Calculated properties

Calculations on Gd$_2$Ge$_2$O$_7$ (C2/m, #12) with r²SCAN (remark: without LO-TO splitting) yield a top zone-centre optical mode of 946 cm⁻¹.